DFT results

compound  space group  case  functional  result
IrRe₃  Pm3̄m  -  HSE12  density of states within about 0.2 eV of the Fermi level 0.459 states/eV per atom; mean Fermi velocity 8.581 10⁵ m/s
AgBi2S3Cl  P21/m  +1% biaxial strain in the (001) plane  PBE0@PBE  calculated band gap 1.88 eV